Simulation summary

Q: What does transition-state theory on r2SCAN+rVV10 give for tetrakis(dimethylamido)hafnium adsorbed on a full inhibitor layer of CF3COOH (bound by CF3COOH → C2O2F3* + ½ H2; 6.3 per nm²), less one molecule per cell, on clean Ru(0001) surface (surface cell area 1.57 nm²) (remark: not checked against measurements; the adsorbed precursor is ionized, so this holds only at about one per cell; with estimated vibrations)?
A: The molecular desorption activation energy from the local Arrhenius slope at 250 °C is 0.77 eV, the log10 of the pre-exponential for desorption of the adsorbed molecule without reaction, in s⁻¹, at 250 °C is 19.1, the log10 of the rate coefficient for molecular desorption in s⁻¹ at 150 °C is 9.9, the log10 of the rate coefficient for molecular desorption in s⁻¹ at 250 °C is 11.7 and the log10 of the rate coefficient for molecular desorption in s⁻¹ at 350 °C is 12.9.

Q: What does transition-state theory on HSE06-D3(BJ)//r2SCAN+rVV10 give for tricarbonyl(1,3-cyclohexadiene)ruthenium adsorbed on a full inhibitor layer of (dimethylamino)trimethylsilane (bound by SiMe3(NMe2) + H* → SiC3H9* + C2H7N; 0.7 per nm²) on SiOCH model surface of methylated a-SiO$_{2}$ (2.8 Si-CH$_{3}$/nm², 1.4 OH/nm²) (surface cell area 1.45 nm²) (remark: not checked against measurements; one patch of a glass that a learned potential made; the slab may have a lower form; with estimated vibrations)?
A: The molecular desorption activation energy from the local Arrhenius slope at 250 °C is 0.58 eV, the log10 of the rate coefficient for molecular desorption in s⁻¹ at 150 °C is 11.1 and the log10 of the rate coefficient for molecular desorption in s⁻¹ at 250 °C is 12.4.

Q: What does transition-state theory on HSE06-D3(BJ)//r2SCAN+rVV10 give for tetrakis(dimethylamido)hafnium adsorbed on a full inhibitor layer of bis(dimethylamino)dimethylsilane (bound by SiMe2(NMe2)2 + H* → SiC4H12N* + C2H7N; 1.7 per nm²), less one molecule per cell, on amorphous HfO$_{2}$ with 6.7 OH/nm² (surface cell area 1.19 nm²) (remark: not checked against measurements; one patch of a glass that a learned potential made; with estimated vibrations)?
A: The molecular desorption activation energy from the local Arrhenius slope at 250 °C is 1.60 eV, the log10 of the rate coefficient for molecular desorption in s⁻¹ at 150 °C is 0.0, the log10 of the rate coefficient for molecular desorption in s⁻¹ at 250 °C is 3.7 and the log10 of the rate coefficient for molecular desorption in s⁻¹ at 350 °C is 6.1.

Q: What does transition-state theory on optB88-vdW//r2SCAN+rVV10 give for bis(tert-butylimido)bis(dimethylamido)molybdenum adsorbed on a full inhibitor layer of bis(dimethylamino)dimethylsilane (bound by SiMe2(NMe2)2 → SiC4H12N* + C2H6N*; 1.1 per nm²), less one molecule per cell, on bare TiN(100) (1.78 nm² cell) (remark: not checked against measurements; with estimated vibrations)?
A: The molecular desorption activation energy from the local Arrhenius slope at 250 °C is 3.40 eV, the log10 of the rate coefficient for molecular desorption in s⁻¹ at 150 °C is -16.3, the log10 of the rate coefficient for molecular desorption in s⁻¹ at 250 °C is -8.5 and the log10 of the rate coefficient for molecular desorption in s⁻¹ at 350 °C is -3.3.